Simulation summary

r2SCAN+rVV10 run on intermediate structure of antiparallel bilayer HfS2 halfway between its AbC-AcB and AbC-BaC states, stacking read from the bottom up, capitals denote anions, perpendicular displacement field D/ε0, positive from bottom to top, ions clamped (remark: not checked against measurements) finished: energy relative to AbC AcB stacking in an applied field of 2 V/nm = 12.16 meV per unit cell
LDA run on intermediate structure of antiparallel bilayer PtS2 halfway between its AbC-AcB and AbC-BaC states, stacking read from the bottom up, capitals denote anions, perpendicular displacement field D/ε0, positive from bottom to top, ions clamped (remark: not checked against measurements) finished: energy relative to AbC AcB stacking in an applied field of 2 V/nm = 31.62 meV per unit cell
LDA run on intermediate structure of antiparallel bilayer HfSe2 halfway between its AbC-AcB and AbC-BaC states, stacking read from the bottom up, capitals denote anions, perpendicular displacement field D/ε0, positive from bottom to top, ions clamped (remark: not checked against measurements; rough where the gap nearly closes) finished: energy relative to AbC AcB stacking in an applied field of 2 V/nm = 13.57 meV per unit cell